potassium trifluoroargentate(II) (No. 62), (100) facet, 6.2 Å film by r²SCAN → surface energy 0.28 J/m2
NbCuTe2(001) slab (No. 11), 13.8 Å film by r2SCAN+SOC → surface energy 0.54 J/m2
BeZn4S5 (I-4m2), (100) surface, 3.7 Å film by r²SCAN (remark: doubtful: it includes the strain energy of another functional's geometry) → surface energy 0.44 J/m2
Pb4CdSTe4(11-20) slab (No. 166), 8.8 Å film by vdW-DF2 (remark: doubtful: it includes the strain energy of another functional's geometry) → surface energy 0.16 J/m2
W3Mo2Ni (Amm2), (010) surface, 9.7 Å film by HSE (remark: doubtful: it includes the strain energy of another functional's geometry) → surface energy 3.41 J/m2
KNa2VO4 (I-42m), (100) surface, 11.5 Å film by GGA-PBEsol → surface energy 0.46 J/m2
Cs2PoI6 (Fm-3m), (111) surface, 13.5 Å film by LAK (remark: doubtful: it includes the strain energy of another functional's geometry) → surface energy 0.09 J/m2
TaCoCuAl(110) slab (No. 99), 6.0 Å film by r²SCAN → surface energy 2.09 J/m2
SrMg5In2 (Immm), (010) surface, 13.0 Å film by PET-OMat-S (machine-learned potential) → surface energy 0.53 J/m2
Y3CuGa2Al3(10-10) slab (No. 189), 6.0 Å film by r²SCAN → surface energy 1.45 J/m2
TlFeBr3(010) slab (No. 62), 5.7 Å film by HISS (remark: doubtful: it includes the strain energy of another functional's geometry) → surface energy 0.29 J/m2
CaNbRh2(110) slab (No. 123), 8.9 Å film by MACE-MPA-0 (machine-learned potential) → surface energy 1.12 J/m2
Ca2PdAu(010) slab (No. 11), 8.9 Å film by GGA-PBEsol → surface energy 0.91 J/m2
ThNiPb (F-43m), (110) surface, 13.9 Å film by SevenNet-l3i5 (machine-learned potential) → surface energy 1.02 J/m2
La2AuGe(110) slab (No. 123), 10.3 Å film by HSE (remark: doubtful: it includes the strain energy of another functional's geometry) → surface energy 0.71 J/m2
MgCoAs (Pnma), (010) surface, 9.8 Å film by r²SCAN → surface energy 1.24 J/m2